Simulation summary

Task: estimate the GGA-PBEsol result for Ca2CuPt3 in R-3m.
Answer: N(E) within ~0.4 eV of EF 0.503 states/eV per atom, Voigt–Reuss–Hill shear modulus 58.15 GPa, polycrystalline Young's modulus (Hill) 152.2 GPa, highest phonon frequency at q = 0 for the cell used in the calculation 248.3 cm-1, ν (Hill average) 0.308 and aggregate compressional wave velocity VP 4.290 km/s

Task: estimate the rVV10 result for ordered TiTe2.5Se0.5 in Pm, monoclinic.
Answer: N(E) within ~0.4 eV of EF 0.385 states/eV per atom, Voigt–Reuss–Hill shear modulus 17.77 GPa, polycrystalline Young's modulus (Hill) 45.96 GPa, highest phonon frequency at q = 0 for the cell used in the calculation 249.9 cm-1, excess enthalpy over a mechanical mixture of P21/m TiSe3 and P21/m TiTe3 0.294 meV/atom and ν (Hill average) 0.293